Zn₂PtHf [Fm3̄m, #225] by MACE-MPA-0 (machine-learned potential) -> volume 15.9 Å³ per atom
InRhO₄ [P2₁/c, #14] by PBEsol -> volume 11.5 Å³ per atom